Simulation summary

With MACE-MPA-0 (machine-learned potential), we obtain for fluorite-type PtSn2 [Fm-3m] (-3% uniaxial strain along [111]) a ΔE vs. the undeformed cell of 3.108 meV/atom and a uniaxial stress (tension positive) of -1.403 GPa.